First-principles data

Crystal	Space group	Method	Shear modulus [GPa]	Elastic modulus (E) [GPa]
cubic La$_4$Si$_3$ (lanthanum silicide)	I$\bar{4}$3d	r2SCAN+rVV10	32	80
Zr2O2SeS	P4/nmm	r2SCAN+rVV10	57	138